Simulation summary

Formula; Space group; System; Method; Remark; Result
RbSnCl2I; P-1; -; r²SCAN; doubtful; mh* (harmonic average over directions) 0.469 m_e
Al1 As1 S1 Zn1; #160; -; r²SCAN+rVV10; -; mh* (harmonic average over directions) 0.300 m_e
Al1 C3 In2 N3 Si3; #157; -; r²SCAN; -; "mh* (harmonic average over directions) 0.512 m_e; GH 121.3 GPa; Young's modulus (Voigt–Reuss–Hill average) 300.0 GPa; E_mix (ref. AlSiCN and InSiCN, both P3m1) -10.39 meV per atom; Poisson's ratio (Voigt–Reuss–Hill average) 0.236; Vickers hardness predicted by an empirical model 18.32 GPa"
Mg3 Se1 Te2; #71; -; r²SCAN; -; "mh* (harmonic average over directions) 0.512 m_e; GH 36.61 GPa; Young's modulus (Voigt–Reuss–Hill average) 89.59 GPa; E_mix (ref. MgSe and MgTe, both Fm3̄m) 25.28 meV per atom; Poisson's ratio (Voigt–Reuss–Hill average) 0.224; polycrystalline longitudinal sound velocity 4.717 km s⁻¹"
Al2B2P3Sb; R3m; -; GGA-PBEsol; -; "mh* (harmonic average over directions) 0.304 m_e; GH 60.01 GPa; Young's modulus (Voigt–Reuss–Hill average) 149.8 GPa; single-crystal elastic constant C11 181.1 GPa; single-crystal elastic constant C12 51.89 GPa"
ordered Mg₂Si₀.₇₅Ge₀.₂₅; #221; -; r²SCAN; -; "mh* (harmonic average over directions) 0.241 m_e; GH 51.30 GPa; Young's modulus (Voigt–Reuss–Hill average) 119.1 GPa; E_mix (ref. Mg₂Ge and Mg₂Si, both Fm3̄m) -0.048 meV per atom; Poisson's ratio (Voigt–Reuss–Hill average) 0.161; polycrystalline longitudinal sound velocity 7.437 km s⁻¹"
Ca1 O6 Se1 Sn1; #149; -; r²SCAN; -; mh* (harmonic average over directions) 3.929 m_e
ordered Zn₀.₅Cd₀.₅N₆; #1; -; r²SCAN; doubtful; mh* (harmonic average over directions) 3.164 m_e
Mg6 Se1 Te5; #12; -; GGA-PBEsol; doubtful; mh* (harmonic average over directions) 0.554 m_e
MgBeCd2Te4; Cm; -; OFR2; -; mh* (harmonic average over directions) 0.298 m_e
Cs2ZnSbH; P21/m; -; AM05; doubtful; mh* (harmonic average over directions) 2.207 m_e
Al1 As4 Ca4 Ga3 O4; #8; -; GGA-PBEsol; -; "mh* (harmonic average over directions) 0.226 m_e; E_mix (ref. CaAlAsO and CaGaAsO, both P63mc) 0.913 meV per atom"
ordered Zr₀.₅Ti₀.₅S₂; #10; atomically thin sheet, 2L; r²SCAN; -; mh* (harmonic average over directions) 0.221 m_e
PtPdS4; C2/m; -; r²SCAN+D3(BJ); -; mh* (harmonic average over directions) 1.757 m_e
silver metaborate; #122; -; TASK; doubtful; mh* (harmonic average over directions) 2.291 m_e
ZnCd4S4Se; P1; -; r²SCAN; -; "mh* (harmonic average over directions) 0.336 m_e; E_mix (ref. Cd₅S₄Se and Zn₅S₄Se, both I4̄) 4.571 meV per atom"